DFT results

the reaction Ru(Me-amd)2* → Ru(CH3NC(CH3)NCH2)(Me-amd)* + H* on Ru(10-11), Me-amd: N,N'-dimethylacetamidinate
functional: RPBE//rev-vdW-DF2
activation barrier relative to the adsorbed reactant: 0.77 eV

formation of surface-bound C6H6 and H from adsorbed cyclo[CH2CHCHCHCHCH] on Mo(110)
functional: r2SCAN+rVV10//rev-vdW-DF2
remark: the same calculation in rev-vdW-DF2 missed its lab check
activation barrier relative to the adsorbed reactant: 0.12 eV